DFT results

According to PBE+D3(BJ), WReSe$_{4}$ (space group P2$_{1}$/m) has a volume of 20 Å³ per atom.

At the PET-OMAD-S (machine-learned potential) level, SnSi$_{3}$C$_{2}$Ge$_{2}$ (space group Cmm2) shows a volume of 16 Å³ per atom.

At the GGA-PBEsol level, CoPtPdNi (space group Pm) shows a volume of 13 Å³ per atom.

According to PET-OMat-S (machine-learned potential), Fe$_{5}$Co$_{6}$Pt$_{2}$Ni (space group P4mm) has a volume of 12 Å³ per atom.